First-principles data

At the transition-state theory on optB88-vdW//r2SCAN+rVV10 level, RuO4 adsorbed on hydroxylated monoclinic HfO2(-111), with 2.3 terminal OH and 2.3 bridging OH per nm² (1.31 nm² cell, gas at 10 Pa) (remark: not checked against measurements) shows a log10 of the equilibrium fractional coverage by the intact molecule, ignoring reactions (250 °C) of -2.7.
At the transition-state theory on HSE06-D3(BJ)//r2SCAN+rVV10 level, MoO2Cl2 adsorbed on a full inhibitor layer of (dimethylamino)dimethyl(3,3,3-trifluoropropyl)silane (bound by SiMe2(C2H4CF3)(NMe2) + H* → SiC5H10F3* + C2H7N; 2.1 per nm²), less one molecule per cell, on amorphous SiO2 film surface with an areal OH density of 4.1/nm² (1.45 nm² cell, gas at 10 Pa) (remark: not checked against measurements; one patch of a glass that a learned potential made; the slab has a lower form; with estimated vibrations) shows a log10 of the equilibrium fractional coverage by the intact molecule, ignoring reactions (400 °C) of -8.2.